Simulation summary

formula, symmetry, system, functional, E_form [eV]
Bi2Se3O9, "P21/c, #14", "neutral V_{Bi} defect, Wyckoff position 4e at (0.15, 0.14, 0.34), Bi-rich limit", r²SCAN, 6.67
ReHfSi, "P-62m, #189", "neutral V_{Re} defect, Re-rich regime", r²SCAN, 2.59
In2La, "Imma, #74", "neutral V_{In} defect, In-rich regime", r²SCAN, 1.68
SrMg(SO4)2, R-3, "neutral S vacancy, S-rich", r²SCAN, 9.65
Cs6GaSb3, P21/m, "neutral Sb vacancy, site 2e at 0.07 0.25 0.77, Sb-rich", r2SCAN+rVV10, 2.67
D022 Pd3Ta, "I4/mmm, #139", "neutral V_{Pd} defect, 2b site (0, 0, 0.5), under Pd-rich conditions", r²SCAN, 1.95
BaYMn2O5, P4/nmm, "neutral Ba vacancy, Ba-rich", r2SCAN+U, 5.30
YSrSi4N7, "P63mc, #186", "neutral V_{N} defect, Wyckoff 6c, x = 0.49, y = 0.51, z = 0.73, nitrogen-rich", r²SCAN, 4.34
Ruddlesden–Popper Sr3Ti2O7, I4/mmm, "neutral Ti vacancy, Ti-rich", r²SCAN, 14.39
CuInO5P, "Pnma, #62", "neutral V_{P} defect, P-rich regime", r²SCAN, 12.90
Ag2CuN4O12, "P-1, #2", "neutral V_{Ag} defect, Wyckoff 2i, x = 0.06, y = 0.8, z = 0.53, silver-rich growth", r²SCAN, 1.21
Nb4SrO11, "P6322, #182", "neutral V_{Nb} defect, 6g site at (0.64, 0, 0), under Nb-rich conditions", r²SCAN, 13.70